Computed values

| Formula | Symmetry | System | Method | Result |
|---|---|---|---|---|
| Zr2Ti2Fe2As3 | P1 | - | r2SCAN meta-GGA | electronic DOS in a window of about ±0.4 eV centered on the Fermi energy 0.604 states/eV per atom; E − E(Amm2 ordering) 22.87 meV per atom |
| CuLa2O4 | Cmce | (001) biaxial strain, ε = +3% | r2SCAN meta-GGA | electronic DOS in a window of about ±0.4 eV centered on the Fermi energy 0.138 states/eV per atom; elastic strain energy 15.49 meV per atom; mean in-plane stress (negative in compression) 6.038 GPa |
| NiWSe4 | P2/c | +0.75% uniaxial strain along [100] | DFT-LDA | electronic DOS in a window of about ±0.4 eV centered on the Fermi energy 0.668 states/eV per atom |
| In2Cu9Ge | P4/mmm | (110) biaxial strain, ε = -1% | DFT-LDA | electronic DOS in a window of about ±0.4 eV centered on the Fermi energy 0.294 states/eV per atom; elastic strain energy 2.072 meV per atom; mean in-plane stress (negative in compression) -2.605 GPa |